Simulation summary

Task: estimate the DFT-r2SCAN result for Hf2Cu2PbSiAs2 in P-4m2, tetragonal.
Answer: density of electronic states g(E) within roughly 0.2 eV on either side of the Fermi level 0.121 states/eV per atom, arithmetic mean of the Voigt and Reuss shear moduli 64.47 GPa, polycrystalline Young's modulus (Hill) 164.2 GPa, elastic tensor component C11 220.2 GPa, elastic tensor component C12 81.75 GPa and elastic tensor component C13 79.53 GPa

Q: What does DFT-r2SCAN give for Be2Mg5S4Se3 in R3m, rhombohedral?
A: The E_form is -1.36 eV/atom.

Task: estimate the DFT-PBEsol result for PtCoCu2Al6 in P3m1, trigonal.
Answer: volume per atom 14.6 Å³/atom

Q: What does DFT (LDA) give for V2MnPd9 in P4/mmm, tetragonal?
A: The density of electronic states g(E) within roughly 0.4 eV on either side of the Fermi level is 0.949 states/eV per atom, the spin polarization P close to the Fermi level is 39.65 % and the maximum spin magnetic moment on a single atom is 3.822 μB.